AgHBrF (Cmc21), (130) surface by r²SCAN+rVV10 → surface energy per unit area 0.23 J m-2
tetragonal TlBa₄InTa₂O₁₂ (I4₁/a), (101) face by DFT (r2SCAN) → surface energy per unit area 1.18 J m-2
HfW3C4 (R3m), (01-12) surface by DFT (r2SCAN) → surface energy per unit area 2.93 J m-2
trigonal Ge₄₀Sb₇ (P31m), (0001) face by r²SCAN+rVV10 → surface energy per unit area 0.35 J m-2
B2AsP (P3m1), (10-10) surface by r²SCAN+rVV10 → surface energy per unit area 1.55 J m-2
orthorhombic CuGaTeSe (I2₁2₁2₁), (201) face by r²SCAN+rVV10 → surface energy per unit area 0.55 J m-2
AgAlSnSe4 (I-4), (110) surface by DFT (r2SCAN) → surface energy per unit area 0.49 J m-2
orthorhombic Nb₄Pt₄In₃Ga (Pmm2), (001) face by r²SCAN+rVV10 → surface energy per unit area 1.81 J m-2
monoclinic HfNb₄C₃NH (Cm), (103) face by DFT (r2SCAN) → surface energy per unit area 1.79 J m-2
rhombohedral IrAg₅₃Au₆Zn₂₀ (R3m), (0001) face by DFT (r2SCAN) → surface energy per unit area 0.87 J m-2
Y4Te3S3 (R3m), (11-26) surface by r²SCAN+rVV10 → surface energy per unit area 0.63 J m-2
Nb4Fe5Ni2Si (C2/m), (20-1) surface by DFT (r2SCAN) → surface energy per unit area 2.64 J m-2
orthorhombic Gd₃TaO₄N₂ (Cmc2₁), (110) face by DFT (r2SCAN) → surface energy per unit area 0.98 J m-2
trigonal Na₃AgY₄CdF₁₈ (P3), (0001) face by DFT (r2SCAN) → surface energy per unit area 0.76 J m-2
rhombohedral Ba₃Sc₄O₉ (R3̄), (011̄5) face by DFT (r2SCAN) → surface energy per unit area 1.16 J m-2
hexagonal Sc₄AlZrN₄ (P6₃/mmc), (101̄8) face by r²SCAN+rVV10 → surface energy per unit area 2.16 J m-2
monoclinic ThSiS₄ (P2₁/c), (110) face by DFT-PBEsol → surface energy per unit area 0.35 J m-2
trigonal Hf₂N₂Te (P3̄m1), (101̄1) face by DFT (r2SCAN) → surface energy per unit area 0.73 J m-2
hexagonal Hf₂TaW₃ (P6₃/mmc), (101̄1) face by DFT (r2SCAN) → surface energy per unit area 3.04 J m-2
orthorhombic Cs₃BiS₄ (Pnma), (110) face by DFT (r2SCAN) → surface energy per unit area 0.17 J m-2
triclinic PmCd₂F₇ (P1̄), (11̄00) face by r²SCAN+rVV10 → surface energy per unit area 0.89 J m-2
monoclinic LiPbB₅O₁₀ (P2₁/c), (101̄) face by DFT (r2SCAN) → surface energy per unit area 0.86 J m-2
hexagonal Ba₉Pd₆O₂ (P6̄2m), (101̄2) face by DFT (r2SCAN) → surface energy per unit area 0.39 J m-2
orthorhombic Sc₄ZrN₅ (Immm), (105) face by DFT (r2SCAN) → surface energy per unit area 1.43 J m-2
tetragonal CuHgBeAlTe₄ (I4̄), (001) face by r²SCAN+rVV10 (remark: may be polar) → surface energy per unit area 0.61 J m-2
tetragonal Tl₂InGaTe₄ (I4̄2m), (310) face by r²SCAN+rVV10 → surface energy per unit area 0.38 J m-2
orthorhombic Ti₃W₃Be₄Si₂ (Amm2), (100) face by DFT (r2SCAN) → surface energy per unit area 2.82 J m-2
orthorhombic Pt₂PdSi (Cmcm), (110) face by DFT (r2SCAN) → surface energy per unit area 1.65 J m-2
BaPbAlSbO6 (F-43m), (110) surface by DFT (r2SCAN) → surface energy per unit area 0.94 J m-2
monoclinic Be₂B₂PN₅ (C2), (101) face by DFT (r2SCAN) → surface energy per unit area 2.42 J m-2
orthorhombic barium indate (Ba₂In₂O₅) (Pbam), (110) face by DFT (r2SCAN) → surface energy per unit area 0.84 J m-2
tetragonal TiTa₃S₂ (P4/nmm), (001) face by vdW-DF3-opt2 → surface energy per unit area 0.31 J m-2